First-principles data

At the r²SCAN level, ZrNbC2 (zirconium niobium carbide) [R-3m] shows a minimum plasma frequency over all directions of 5.55 eV, an ωp (maximum over directions) of 5.99 eV, a plasma frequency along the a axis of 5.55 eV, a plasma energy along the b direction of 5.55 eV, a plasma frequency ωp along c of 5.99 eV and a Fermi velocity (RMS average) of 7.03 10⁵ m/s.
At the r2SCAN+rVV10 level, Ba4Sn2Bi5 [P2/m] shows a minimum plasma frequency over all directions of 2.31 eV, an ωp (maximum over directions) of 4.02 eV, a plasma frequency along the a axis of 3.73 eV, a plasma energy along the b direction of 2.31 eV, a plasma frequency ωp along c of 4.02 eV and a Fermi velocity (RMS average) of 6.04 10⁵ m/s.
According to r2SCAN+rVV10, Sc3SbTe2 [R-3m] has a minimum plasma frequency over all directions of 3.15 eV, an ωp (maximum over directions) of 3.34 eV, a plasma frequency along the a axis of 3.15 eV, a plasma energy along the b direction of 3.15 eV, a plasma frequency ωp along c of 3.34 eV and a Fermi velocity (RMS average) of 4.51 10⁵ m/s.
According to r²SCAN, BiCo2O6 [P-31m] has a minimum plasma frequency over all directions of 1.65 eV, an ωp (maximum over directions) of 2.78 eV, a plasma frequency along the a axis of 1.65 eV, a plasma energy along the b direction of 1.65 eV, a plasma frequency ωp along c of 2.78 eV and a Fermi velocity (RMS average) of 1.74 10⁵ m/s.
At the r²SCAN level, Ti4ZnN2 (titanium zinc nitride) [Cmcm] shows a minimum plasma frequency over all directions of 1.96 eV, an ωp (maximum over directions) of 3.95 eV, a plasma frequency along the a axis of 3.95 eV, a plasma energy along the b direction of 1.96 eV, a plasma frequency ωp along c of 2.81 eV and a Fermi velocity (RMS average) of 3.56 10⁵ m/s.
According to r²SCAN, Zr2CN [R-3m] has a minimum plasma frequency over all directions of 5.95 eV, an ωp (maximum over directions) of 6.25 eV, a Fermi velocity (RMS average) of 8.29 10⁵ m/s, a ρλ product of 11.4 10⁻¹⁶ Ω m², a ρ0λ along the optimal transport axis of 10.7 10⁻¹⁶ Ω m² and a resistivity × electron MFP, worst axis of 11.8 10⁻¹⁶ Ω m².
At the r²SCAN level, ScGe [Cmcm] shows a minimum plasma frequency over all directions of 2.29 eV, an ωp (maximum over directions) of 5.79 eV, a plasma frequency along the a axis of 2.29 eV, a plasma energy along the b direction of 3.07 eV, a plasma frequency ωp along c of 5.79 eV and a Fermi velocity (RMS average) of 5.00 10⁵ m/s.
At the r²SCAN level, intermetallic Ta6Nb5Rh [Immm] shows a minimum plasma frequency over all directions of 5.35 eV, an ωp (maximum over directions) of 6.88 eV, a plasma frequency along the a axis of 5.35 eV, a plasma energy along the b direction of 6.88 eV, a plasma frequency ωp along c of 5.57 eV and a Fermi velocity (RMS average) of 5.10 10⁵ m/s.